{"formula": "pristine anatase TiO₂(101)", "case": "surface O atom (bonded to 2 Ti, and to Hf of the adsorbate; 0.1 Å above the adsorbate-free surface's top heavy atom; one of 2 alike) beside intact adsorbed HfI4, coverage = 0.86/nm2", "xc": "r2SCAN ΔSCF on r2SCAN+rVV10 geometries", "remark": "its lab check passed, but had no case like this", "binding energy Eb of the oxygen 1s level with respect to the vacuum level of the surface without adsorbates (calibrated to one measured line) [eV]": 535.70, "O 1s BE shift from the substrate signal [eV]": 0.12, "initial-state part of BE(O 1s) − BE(substrate O 1s) [eV]": 0.04, "O 1s core-level shift from the substrate line (final-state part only) [eV]": 0.08}